DFT results

When Hg2MgZnSe4 (Ama2) is calculated with PBEsol, the total energy with respect to the I-4-ordered phase is -0.357 meV/atom.
We ran HSE06 on tetragonal Ga2Mn5Ge (I-4m2) (under biaxial strain of +2% in the (001) plane) (remark: not the ground state) and found that its total magnetic moment per atom is 0.00 μ_B/atom.
When cubic PdTe (Fm-3m) (under biaxial strain of +1% in the (001) plane) is calculated with r2SCAN (remark: without LO-TO splitting), the maximum zone-center phonon frequency (no LO-TO splitting) is 144 cm-1.
We ran TASK on tetragonal Co4Ir (I4/m) and found that its total magnetic moment per atom is 1.69 μ_B/atom.
We ran HSE06 on tetragonal Be4CsAs3 (P4/mmm) (uniaxial strain ε = -1.5% along [001]) and found that its calculated bandgap is 1.19 eV.
When C49 ZrSi2 (uniaxial strain ε = +2.25% along [100]) is calculated with PBEsol, the spectral reflectance at 589 nm is 54.38 %, the 589 nm refractive index is 4.385, the Im(ñ) at 589 nm is 3.075, the 193 nm refractive index is 1.471 and the Im(ñ) at 193 nm is 3.028. Measurements on unstrained ZrSi2 (Cmcm) find a refractive index of 3.544.
We ran r2SCAN on monoclinic Sn2SiGe5C2 (Cm) (under biaxial strain of -1% in the (001) plane) and found that its longest Sn bond length in the first coordination shell is 2.671 Å and its out-of-plane strain normal to (001) is 0.757 %.
We ran HSE06+D3 on triclinic C8H10N14O4 (P-1) (under biaxial strain of +1% in the (001) plane) and found that its longest H bond length in the first coordination shell is 1.084 Å.
We ran r2SCAN on hexagonal Cu7Co (P-6m2) and found that its ΔEf is 0.29 eV per atom.
When orthorhombic RuMn3Ti4 (Pmmm) (under biaxial strain of -1.6% in the (001) plane) is calculated with PBEsol, the atomic volume is 12.9 A^3/atom.
We ran r2SCAN on tetragonal Rh6CrLu (P4/mmm) and found that its DOS within ~0.2 eV of EF is 0.762 states/eV per atom, its G_VRH is 122.2 GPa, its Hill-averaged Young's modulus is 310.8 GPa, its c11 is 354.2 GPa, its c12 is 174.3 GPa and its c13 is 160.9 GPa.
We ran r2SCAN on BaAl2ZrO6 (P21/c) (at 5 GPa) and found that its atomic volume is 13.2 A^3/atom.
We ran PET-OMat-S (machine-learned potential) on tetragonal Mn2PtCo (I-4m2) and found that its G_VRH is 74.61 GPa, its Hill-averaged Young's modulus is 192.6 GPa, its c11 is 192.0 GPa, its c12 is 137.3 GPa, its c13 is 105.6 GPa and its c33 is 318.5 GPa.
When rock-salt CaO (Fm-3m) (-2.4% biaxial strain in the (110) plane) is calculated with rVV10, the direction-averaged hole mass mh (harmonic mean) is 0.857 mₑ, the strain energy per atom is 12.63 meV/atom and the average in-plane stress (tensile positive) is -6.198 GPa.
When monoclinic SnIn2ZnN4 (Pm) is calculated with r2SCAN, the theoretical density is 6.682 g/cm^3, the average nearest-neighbor distance ⟨dNN⟩ is 2.070 Å, the unit cell dimension a is 5.610 Å, the cell length b is 3.463 Å, the cell length c is 6.008 Å and the angle β between the conventional lattice vectors a and c is 90.08 degrees.
We ran PBEsol on monoclinic Zn2Cd3MgSe6 (Cm) and found that its atomic volume is 25.9 A^3/atom.
We ran r2SCAN+D3(BJ) on monoclinic Pt2Sn2TiSe10 (C2/m) and found that its min. Ti–1NN distance is 2.589 Å and its longest Ti bond length in the first coordination shell is 2.595 Å.
We ran PBEsol on rhombohedral RhCs3F6 (R-3) (remark: doubtful) and found that its CBM effective mass is 2.16 mₑ.
We ran HSE06 on trigonal BiLa3Se2 (P-3m1) (at p = 1 GPa) and found that its DOS within ~0.2 eV of EF is 0.358 states/eV per atom.
We ran HSE06 on monoclinic Ba2Ge2AsP3 (C2) (uniaxial strain ε = -1.6% along [001]) and found that its unit cell dimension a is 10.73 Å, its cell length b is 7.256 Å, its cell length c is 7.157 Å, its theoretical density is 4.630 g/cm^3, its average nearest-neighbor distance ⟨dNN⟩ is 2.555 Å and its min. P–1NN distance is 2.312 Å.
We ran r2SCAN on RbVBr6 (F-43m) and found that its median energy of optical transitions is 1.477 eV.
We ran r2SCAN on hexagonal TiCu3Nb2 (P63/mmc) and found that its DOS within ~0.4 eV of EF is 0.790 states/eV per atom.
When hexagonal Mo3CrC2N2 (P-6m2) is calculated with MACE-MPA-0 (machine-learned potential), the atomic volume is 9.8 A^3/atom.
When orthorhombic MnGeO2 (Cmc21) (+2% equibiaxial strain in (010), other strain components zero) is calculated with HSE06, the calculated minimum vertical band gap is 2.687 eV and the largest local magnetic moment (spin contribution) is 4.486 μ_B.